{"compound": "FeCoPtNi", "space_group": "Pmmm", "method": "PW91", "DOS near EF (about ±0.2 eV) [states/eV per atom]": 0.737, "average band velocity magnitude at EF [10⁵ m/s]": 3.601, "spin polarization ratio near the Fermi energy [%]": -55.89, "largest single-site spin moment (m_max) [μB]": 2.933}